Computed values

* cubic MnPt6Cu(331) slab (Fm-3m, #225): DFT (r2SCAN) surface energy 2.0 J/m^2
* tetragonal RbAg7Ta4Nb4O24(110) slab (I4mm, #107): DFT (r2SCAN) surface energy 1.1 J/m^2
* Zr2O (P312), (10-11) surface: r²SCAN+rVV10 surface energy 2.2 J/m^2
* triclinic Li11Nb12O36(001) slab (P1, #1): DFT (r2SCAN) (remark: perhaps lowered by a distortion) surface energy 1.0 J/m^2
* monoclinic NiPtSi2(011) slab (P2_1/m, #11), spin-paired calculation: DFT (r2SCAN) surface energy 1.5 J/m^2
* TbIrGa3 (Pnma), (112) surface: DFT (r2SCAN) surface energy 1.4 J/m^2
* tetragonal Sr3SiO5(211) slab (P4/ncc, #130): DFT (r2SCAN) surface energy 1.2 J/m^2
* orthorhombic LiSc2O3(103) slab (Immm, #71): r²SCAN+rVV10 surface energy 1.3 J/m^2